| formula | case | theory | remark | result |
|---|---|---|---|---|
| bare zinc-blende ZnS(110) | surface Zn atom (bonded to 3 S, and to O of the adsorbate; 2.0 Å below the adsorbate-free surface's top heavy atom) beside reacted O3 (split into 3 × O (on S and Zn)), surface coverage 0.82 nm⁻² | r²SCAN ΔSCF on r²SCAN+rVV10 geometries | its lab check passed, but had no case like this; other products may be lower | core-level Zn 2p3/2 binding-energy shift (relative to the substrate's own line) 0.08 eV; initial-state part of the Zn 2p3/2 shift (relative to the substrate's own line) -0.24 eV; final-state (screening) part of the Zn 2p3/2 shift (relative to the substrate's own line) 0.32 eV |
| ZnO(0001) (wurtzite, hydroxylated, 5.6 bridging OH/nm²) | surface Zn atom (bonded to H and 3 O; 1.2 Å below the adsorbate-free surface's top heavy atom) beside reacted trisilylamine (split into H8NSi3 (on O and Zn) and H (on Zn)), surface coverage 0.92 nm⁻² | PBEsol ΔSCF on r²SCAN+rVV10 geometries | its lab check passed, but had no case like this; the slab has an unscreened polarization field; the slab's own field lowers the top's lines by roughly 0.2 eV against the substrate's; other products may be lower | core-level Zn 2p3/2 binding-energy shift (relative to the substrate's own line) 0.00 eV |
| hydroxyl-covered (0001) face of alpha-Al2O3 bearing 15.3 bridged OH groups per square nanometre | Zn atom (bonded to 3 O of the surface) of the adsorbed product of the step O-H* + O-ZnEt* → (O)2Zn* + C2H6 (earlier: ZnEt2 binds at O-H and loses Et as C2H6), surface coverage 0.73 nm⁻² | PBEsol ΔSCF on r²SCAN+rVV10 geometries | not checked against measurements; the product may have lower forms | core-level Zn 2p3/2 binding-energy shift (relative to Zn bonded to 2 C in gaseous ZnEt2) -2.65 eV |